DFT results

Y₂Pd₃GaAl₄ (P-4m2, No. 115) by r²SCAN => 4p orbital population per Ga atom (occupied states) 2.4, gallium 4p band centre (filled states only, Fermi level at zero) -3.37 eV, 3p orbital population per Al atom (occupied states) 2.2, aluminum 3p band centre (filled states only, Fermi level at zero) -2.96 eV
YMgCuGa (F-43m, No. 216) by r²SCAN => 4d orbital population per Y atom (occupied states) 2.6, yttrium 4d band centre (filled states only, Fermi level at zero) -2.38 eV, 3d orbital population per Cu atom (occupied states) 9.8, copper 3d band centre (filled states only, Fermi level at zero) -3.07 eV, 4s orbital population per Ga atom (occupied states) 1.3, gallium 4s band centre (filled states only, Fermi level at zero) -6.61 eV
Sc2RuBi (P4/mmm) by r²SCAN => 6p orbital population per Bi atom (occupied states) 3.6, bismuth 6p band centre (filled states only, Fermi level at zero) -3.44 eV
Ag₄Au₅In (P4/mmm, No. 123) by r²SCAN => 4d orbital population per Ag atom (occupied states) 9.9, silver 4d band centre (filled states only, Fermi level at zero) -4.66 eV, 5d orbital population per Au atom (occupied states) 9.8, gold 5d band centre (filled states only, Fermi level at zero) -4.45 eV, 5s orbital population per In atom (occupied states) 1.3, indium 5s band centre (filled states only, Fermi level at zero) -5.95 eV